Simulation summary

[r2SCAN+U] AgNpBr5 (C2/c): heat of formation = -1.2 eV atom⁻¹
[DFT-r2SCAN] HfZrBi (P4/nmm): interband part of Im ε(ω) at a photon energy of 0.5 eV = 46, interband part of Im ε(ω) at a photon energy of 0.75 eV = 29, interband part of Im ε(ω) at a photon energy of 1 eV = 27, interband part of Im ε(ω) at a photon energy of 1.25 eV = 20, interband part of Im ε(ω) at a photon energy of 1.5 eV = 18, interband part of Im ε(ω) at a photon energy of 2 eV = 20
[DFT-HSE06] PaIrPO (P4/nmm): computed band gap with SOC = 0.00 eV
[DFT-r2SCAN] LaAg2Al (Pnma): avg. Bader vol. (La) = 23.6 Å3, avg. Bader vol. (Ag) = 25.1 Å3, avg. Bader vol. (Al) = 15.5 Å3
[DFT-HSE06] CsLa(NH2)4 (Cc): computed smallest valence-to-conduction band separation at the same k-point = 4.10 eV, computed band gap with SOC = 3.96 eV
[DFT-r2SCAN] Ti3FeAs2 (P-4m2): titanium 3d occupation number per atom = 3.1, band center ε_3d − E_F of occupied Ti states = -2.09 eV, iron 3d occupation number per atom = 6.8, band center ε_3d − E_F of occupied Fe states = -2.56 eV, arsenic 4s occupation number per atom = 1.5, band center ε_4s − E_F of occupied As states = -12.41 eV
[r2SCAN+rVV10] Ca3Mg2Sb4 (C2/m): Ca 3d partial density of states at the Fermi level per eV per Ca atom = 0.077, Sb 5s partial density of states at the Fermi level per eV per Sb atom = 0.011, Sb 5p partial density of states at the Fermi level per eV per Sb atom = 0.18
[DFT-r2SCAN] Hf2NiP (P21/m): Hf 5d partial density of states at the Fermi level per eV per Hf atom = 0.67, Ni 3d partial density of states at the Fermi level per eV per Ni atom = 0.41, P 3p partial density of states at the Fermi level per eV per P atom = 0.073
[DFT-r2SCAN] Sr2ZnRuO6 (P21/c): product of resistivity and electron mean free path along the least favourable axis = 42.1 ×10⁻¹⁶ Ω m², charge-current spin polarization P_j = 100 %
[r2SCAN+U] WP4O12 (C2/c): max. atomic-sphere spin moment m_s = 0.92 μ_B
[r2SCAN shifted to the HSE06 gap with spin–orbit coupling] ordered Ba0.75Sr0.25Po (Cmmm): n(0) = 2.55, clamped-ion dielectric permittivity ε(∞) = 6.50, real refractive index (589 nm) = 3.11, Δn (long-wavelength limit) = 0.002, birefringence value (Δn) at λ = 589 nm = 0.018, optical absorption edge at 1 μm⁻¹ (direct transitions only) = 1.89 eV
[DFT-r2SCAN] BaZrF6 (barium fluorozirconate) (R-3): conduction-band effective mass = 5.30 m_e
[DFT-r2SCAN] ordered Sr0.25Ca0.75F2 (Pm-3m): electric field gradient asymmetry η at the fluorine nucleus = 0.00
[DFT-r2SCAN] Hf3Ga2Sb (Pbcm): main component V_zz of the EFG tensor at Sb = -10.2 ×10²¹ V/m², electric field gradient asymmetry η at the antimony nucleus = 0.03, magnitude of C_Q(Sb) = 134 MHz, highest zero-field quadrupole resonance frequency of the Sb nuclei = 40.3 MHz
[DFT-r2SCAN] Ag2Ga3Al (C2/m): silver 4d occupation number per atom = 9.8, band center ε_4d − E_F of occupied Ag states = -5.50 eV, gallium 4s occupation number per atom = 1.2, band center ε_4s − E_F of occupied Ga states = -6.17 eV, gallium 4p occupation number per atom = 2.1, band center ε_4p − E_F of occupied Ga states = -4.04 eV
[DFT-r2SCAN] LaMgSn (Pnma): magnitude of C_Q(Mg) = 2.45 MHz, highest zero-field quadrupole resonance frequency of the Mg nuclei = 0.675 MHz, main component V_zz of the EFG tensor at Sn = 11.7 ×10²¹ V/m², electric field gradient asymmetry η at the tin nucleus = 0.13